First-principles data

With HSE06 on r2SCAN geometries, we obtain for an O atom (bonded to 3 Ga; 2.63 Å from the defect) at an O vacancy holding one H (charge -1; as H on metal; the missing O was bonded to 2 Ga and 1 Zn; nearest metals Zn at 1.6 Å, Ga at 1.7 Å, Ga at 1.9 Å, Ga at 3.2 Å and Ga at 3.2 Å) in non-crystalline In–Ga–Zn oxide with [In]:[Ga]:[Zn] = 1:4:1 (remark: such values missed their lab check; a learned potential made the glass; metals trap two of the electrons, and in HSE06 such forms are almost never as stable as charge +1) a ¹⁷O NMR quadrupolar coupling parameter C_Q of 6.31 MHz.
With r2SCAN, we obtain for an O atom (bonded to 2 Ga and 1 Zn; 3.79 Å from the defect) at an O vacancy (charge +2; the missing O was bonded to 2 Ga and 1 Zn; nearest metals Ga at 2.0 Å, Ga at 2.4 Å, Zn at 2.7 Å, Ga at 3.5 Å and Ga at 3.7 Å) in amorphous Ga-Zn oxide (Ga:Zn = 1:1) (remark: such values missed their lab check; a learned potential made the glass) a ¹⁷O NMR quadrupolar coupling parameter C_Q of 6.71 MHz and an electric-field-gradient (EFG) asymmetry η of 0.42.
With HSE06 on r2SCAN geometries, we obtain for an O atom (bonded to 1 In and 2 Ga at 1.86 to 2.24 Å) in non-crystalline In–Ga–Zn oxide with [In]:[Ga]:[Zn] = 2:3:1 (pristine, quenched model 6) (remark: such values missed their lab check; a learned potential made the glass; the sign means little, as η is near 1) a ¹⁷O NMR quadrupolar coupling parameter C_Q of 6.55 MHz.
Calculations on an O atom (bonded to 2 In and 1 Ga; 3.76 Å from the defect) at interstitial H (charge -1; as H on metal; nearest metals Ga at 1.8 Å, In at 2.1 Å, In at 2.4 Å, In at 3.3 Å and Ga at 3.5 Å) in amorphous In-Ga oxide (In:Ga = 1:2) with HSE06 on r2SCAN geometries (remark: such values missed their lab check; a learned potential made the glass; usually not the lowest form at this charge; includes a lasting rearrangement of the glass) yield a ¹⁷O NMR quadrupolar coupling parameter C_Q of 5.39 MHz.
With HSE06 on r2SCAN geometries, we obtain for an O atom (bonded to 2 In and 1 Ga; 2.98 Å from the defect) at interstitial H (charge +1; as a hydroxyl; nearest metals In at 2.6 Å, In at 2.6 Å, In at 2.8 Å, Ga at 2.8 Å and Ga at 3.0 Å) in amorphous In-Ga-O with In:Ga = 2:1 (remark: such values missed their lab check; a learned potential made the glass) a ¹⁷O NMR quadrupolar coupling parameter C_Q of 4.56 MHz.
Calculations on an O atom (bonded to 1 Ga and 2 Zn at 1.84 to 1.94 Å) (the lower in coupling of 2 such) in amorphous Ga-Zn-O with Ga:Zn = 1:2 (pristine, quenched model 5) with r2SCAN (remark: such values missed their lab check; a learned potential made the glass) yield a ¹⁷O NMR quadrupolar coupling parameter C_Q of 5.33 MHz and an electric-field-gradient (EFG) asymmetry η of 0.15.
Calculations on an O atom (bonded to 2 Ga; to 1 In and 2 Ga without the defect; 1.99 Å from the defect) at interstitial H (charge -1; as a hydroxyl; nearest metals Zn at 2.5 Å, Ga at 2.5 Å, Ga at 2.6 Å, Zn at 2.9 Å and Ga at 3.1 Å) in non-crystalline In–Ga–Zn oxide with [In]:[Ga]:[Zn] = 1:2:1 with LAK on r2SCAN geometries (remark: such values missed their lab check; a learned potential made the glass; it may ionize in a larger cell; metals trap two of the electrons, and in HSE06 such forms are almost never as stable as charge +1; includes a lasting rearrangement of the glass) yield a ¹⁷O NMR quadrupolar coupling parameter C_Q of -5.53 MHz.
Calculations on an O atom (bonded to 3 In; 3.11 Å from the defect) at an O vacancy holding one H (charge +1; as H on metal; the missing O was bonded to 2 In and 2 Ga; nearest metals Ga at 2.1 Å, In at 2.2 Å, Ga at 2.4 Å, In at 2.9 Å and In at 3.4 Å) in amorphous In-Ga oxide (In:Ga = 1:1) with LAK on r2SCAN geometries (remark: such values missed their lab check; a learned potential made the glass; the structure isn't a minimum in HSE06) yield a ¹⁷O NMR quadrupolar coupling parameter C_Q of 4.04 MHz.